DFT results

Within ωB97X-D3(BJ), the gas-phase ligand exchange BBr3 + AlH3 → BHBr2 + AlH2Br is found to have a length of the reacting B–Br bond in the first reactant of 1.89 Å, a first-reactant Mayer bond order for the B–Br bond that undergoes reaction of 1.38, a B Hirshfeld charge (first reactant) of 0.09 e, a reacting Al-H bond distance in reactant 2 of 1.59 Å, an Al-H Mayer BO (reacting bond, reactant 2) of 0.95 and a net atomic charge of Al in the second reactant from Hirshfeld analysis of 0.49 e.
gaseous BBr2⁺ (singlet, cation of: boron dibromide) was studied in ωB97X-D3(BJ), where its center–ligand internuclear distance R(B–Br) equals 1.760 Å and its angle Br-B-Br equals 180 deg.
the vapor-phase conversion of BBr3 and AlCl3 into BBr2Cl and AlBrCl2 by exchange of ligands was studied in ωB97X-D3(BJ), where its length of the reacting B–Br bond in the first reactant equals 1.89 Å, its first-reactant Mayer bond order for the B–Br bond that undergoes reaction equals 1.38, its B Hirshfeld charge (first reactant) equals 0.09 e, its reacting Al-Cl bond distance in reactant 2 equals 2.07 Å, its Al-Cl Mayer BO (reacting bond, reactant 2) equals 1.27 and its net atomic charge of Al in the second reactant from Hirshfeld analysis equals 0.54 e.